DFT results

C2/c SnNb2O6(100) on P42/mnm ZnF2(101) | r²SCAN+rVV10 | work of separation: 0.552 J/m² | shortest distance across: 2.40 Å | interface dipole: -0.907 eV
C2/m Ga2O3(100) on P-3m1 ZrS2(0001) | r²SCAN+rVV10 | work of separation: 0.396 J/m² | shortest distance across: 2.86 Å | interface dipole: 0.494 eV
Fm-3m CaF2(111) on I41/a CaZnF4(112) | r²SCAN+rVV10 | work of separation: 1.14 J/m² | shortest distance across: 2.01 Å | interface dipole: -0.809 eV
ScAs(100) [Fm3̄m] grown on ScS(100) [Fm3̄m] | r²SCAN+rVV10 | work of separation: 0.784 J/m² | shortest distance across: 2.91 Å | contact potential: 1.52 eV